{"formula": "trigonal V2ReS4Se2", "sg": "P3m1, No. 156", "xc": "HSE06+D3(BJ)", "remark": "doubtful: it includes the strain energy of another functional's geometry", "formation energy [eV/atom]": -0.77}
{"formula": "WMo2Se4Te2", "sg": "P3m1", "xc": "LDA", "remark": "doubtful: it includes the strain energy of another functional's geometry", "formation energy [eV/atom]": -0.47}
{"formula": "orthorhombic MnPd3Ni4", "sg": "Immm, No. 71", "xc": "PBEsol", "formation energy [eV/atom]": -0.03}
{"formula": "tetragonal Sr2RhCoN", "sg": "P4/mmm, No. 123", "xc": "PBEsol", "formation energy [eV/atom]": -0.06}
{"formula": "A15 Cr3Pt", "sg": "Pm-3n, No. 223", "xc": "PET-OMat-S (machine-learned potential)", "formation energy [eV/atom]": 0.00}
{"formula": "tetragonal scandium dioxide", "sg": "I4_1/amd, No. 141", "xc": "RPA@r²SCAN", "formation energy [eV/atom]": -2.68}
{"formula": "Ca3Ta2O3S4", "sg": "P63", "xc": "HSE06", "formation energy [eV/atom]": -2.21}
{"formula": "ScGaN2", "sg": "R-3m", "xc": "SevenNet-0 (machine-learned potential)", "formation energy [eV/atom]": -0.99}